Crystal	Space group	Case	Theory	Remark	Result
gaseous ReO3(NH2)⁺	-	doublet, cation of: amidotrioxorhenium	ωB97X-D3(BJ)	-	minimum center–ligand bond length r(Re–O) 1.678 Å; longest Re–O distance from the central atom to a ligand 1.686 Å; internuclear separation R(Re–N) 2.080 Å; narrowest N–Re–O angle 105 deg; θ$_{max}$(N–Re–O) 108 deg; O–Re–O interatomic angle 112 deg
Zn2SnO4	P4122	interstitial Cl	HSE06 hybrid DFT	a lower state may be missing; a further charge may be stable; this method missed its lab check	lower end of the stable charge-state range -1 e